Within r2SCAN+rVV10, the band of the Si-O stretch of OH bonded to Si (mixed with the motion of the slab's own bonds; bend of OH bonded to Si; the higher in wavenumber of 2 such; 2 modes per cell) at the reacting site after the step O-H* + SiMe3(OEt) → O-SiMe2(OEt)* + CH4 on SiO2(101) (α-cristobalite, 4.9 single silanols/nm²) (supercell cross-section 1.6 nm²) (remark: such values missed their lab check in r2SCAN+rVV10; the product may have lower forms) is found to have a ν̃_harm of the band's lowest-wavenumber component of 975 cm^-1 and a highest harmonic normal-mode frequency within the band of 991 cm^-1.